Computed values

formula & symmetry & system & functional & result \\
\hline
Ba2MnZn2As2O2 & I4/mmm & +1% biaxial strain in the (001) plane & r2SCAN meta-GGA & theoretical energy gap 0.00 eV \\
K3RbPd2H4 & Amm2, No. 38 & - & r2SCAN meta-GGA & direction-averaged hole mass m$_{h}$ (harmonic mean) 1.302 m₀; highest zone-center phonon frequency of the computed cell 1691 cm⁻¹; energy of mixing ΔE$_{mix}$ (reference states: Rb$_{2}$PdH$_{2}$ and K$_{2}$PdH$_{2}$, both in space group I4/mmm) 4.322 meV per atom \\
ordered Si$_{0.5}$Ge$_{0.5}$ & P6$_{3}$mc & (10$\bar{1}$0)-plane biaxial strain: -0.5% & PET-MAD-S 1.6 (machine-learned potential) & strain energy 0.467 meV per atom; average in-plane normal stress (+ tensile, − compressive) -0.776 GPa \\
Ba3CdSn2O8 & Pm & - & vdW-DF3-opt2 & atomic volume 16.1 Å³/atom \\